First-principles data

Formula  Space group  System  Functional  Result
In4 S1 Se3  P3m1  +1.5% biaxial strain in (0001), no Poisson relaxation  PET-MAD-S 1.6+D3(BJ) (machine-learned potential)  strain-induced change in total energy 3.727 meV atom⁻¹; mean in-plane stress σ∥ (positive = tensile) 1.338 GPa
Co1 Cu1  P3m1  (0001) biaxial strain, ε = +1%  AM05  density of states N(E) averaged over approximately EF ± 0.2 eV 0.846 states/eV per atom; electron spin polarization in an energy window around EF -59.68 %; maximum atom-resolved spin moment 1.654 μ_B